Q: What does HSE06-D3(BJ)//r2SCAN+rVV10 give for the reaction [C5H13O2Si]* + Mo(cht)(CO)3 → [C5H13O2Si]Mo(cht)(CO)2* + CO (Mo(cht)(CO)3 = tricarbonyl(cycloheptatriene)molybdenum) at a full inhibitor layer of trimethoxy(propyl)silane (bound by Si(nPr)(OMe)3 + H* → SiC5H13O2* + CH4O; 2.8 per nm²) on amorphous SiO2 with 4.1 OH per nm² (1.45 nm² cell) (remark: not checked against measurements; an unconfirmed saddle; one patch of a glass that a learned potential made; the slab has a lower form)?
A: The TS energy relative to separated reactants is 1.33 eV and the reaction barrier from the adsorbed state is 1.96 eV.